Simulation summary

Li$_2$HfN$_2$ [R$\bar{3}$m, no. 166] by r2SCAN meta-GGA => cell volume per atom 10.2 Å^3/atom
CsAgCu$_2$Se$_2$ [C2/m, no. 12] by DFT (PBE) => total magnetic moment per atom 0.00 μB/atom